Calculated properties

P replacing Te (P$_{\mathrm{Te}}$) in BiSbTe$_3$ in P2/m (an ordered alloy, on the 2n site with 1 Sb + 2 Bi neighbours at a mean 3.04 Å) was studied in hybrid DFT (HSE06), where its nearest-neighbor P-Sb distance (charge state -1) equals 2.60 Å and its off-center displacement of P (charge state -1) equals 0.19 Å.